Simulation summary

Task: estimate the Boltzmann equation in PET-MAD, on a structure that the potential relaxed and DFT didn't, with Tl's mass set to 132.9 result for Tl2MgSnTe4 [I-42m, #121] (temperature: 300, mass of: Tl, mass: 132.9).
Answer: mean width of the phonons, as a share of their frequency, at 300 K by the Boltzmann equation in a learned potential, with one element's mass changed 16.1 %

Task: estimate the Boltzmann equation in PET-MAD, on a structure that the potential relaxed and DFT didn't, with Cl's mass set to 4 result for LuCl [P-6m2, #187] (temperature: 300, mass of: Cl, mass: 4.0).
Answer: mean width of the phonons, as a share of their frequency, at 300 K by the Boltzmann equation in a learned potential, with one element's mass changed 9.22 %